Computed values

With r2SCAN meta-GGA, we obtain for CaAg2GeS4 [P-42m] a largest eigenvalue of κ_lat (r2SCAN, phonon BTE, T = 300 K) of 0.79 W/m·K.

Calculations on Na2HgGeO4 [I-4] with r2SCAN meta-GGA yield a largest eigenvalue of κ_lat (r2SCAN, phonon BTE, T = 300 K) of 1.80 W/m·K.